Crystal & Space group & Functional & Volume [Å³ per atom] \\
\hline
CsRbCl2 & Fm-3m & PBE & 35 \\
Ti2N2ICl & P21/m & rev-vdW-DF2 & 19 \\